{"compound": "CoTe2", "space_group": "P-3m1", "method": "r2SCAN+rVV10", "magnetization M [μB/atom]": 0.00}
{"compound": "SnNbTa", "space_group": "I4mm", "method": "r2SCAN meta-GGA", "magnetization M [μB/atom]": 0.00}
{"compound": "BiDyO3", "space_group": "R3c", "method": "r2SCAN meta-GGA", "remark": "4f moments left out", "magnetization M [μB/atom]": 0.00}
{"compound": "thallium bismuth sulfide", "space_group": "Fd-3m", "method": "r2SCAN+rVV10", "magnetization M [μB/atom]": 0.00}
{"compound": "AcLaF6", "space_group": "P-6m2", "method": "r2SCAN meta-GGA", "magnetization M [μB/atom]": 0.00}
{"compound": "Cu2TlI3", "space_group": "Cmcm", "method": "r2SCAN+rVV10", "magnetization M [μB/atom]": 0.00}
{"compound": "ZnAl2", "space_group": "P-3m1", "method": "r2SCAN meta-GGA", "magnetization M [μB/atom]": 0.00}
{"compound": "ZrSe2S", "space_group": "P21/m", "method": "HSE06+D3", "magnetization M [μB/atom]": 0.00}